crystal, system, method, remark, result
β-silicon nitride, "C_{N}-C_{Si} associate, charge 0, Cs symmetry, local vibrational mode: the highest of 3, in a phonon gap", DFT (r2SCAN), may lie within the host's longitudinal optical band, tilt of the mode eigenvector away from the c axis at the defect C closest to N 36 °
4H-silicon carbide, "C_{i}-N_{i} associate, 4H polytype, charge -1, C1 symmetry, local vibrational mode: the 2nd highest of 7, shared by the defect's N and C", DFT (r2SCAN), -, angle of the mode eigenvector to the crystallographic c axis at the defect's carbon atom 65 °
gallium nitride, "Be_{Ga}-H_{i} associate, charge 0, C3v symmetry, local vibrational mode: the 4th highest of 5, in a phonon gap", DFT (r2SCAN), -, angle of the mode eigenvector to the crystallographic c axis at the defect's beryllium atom 1 °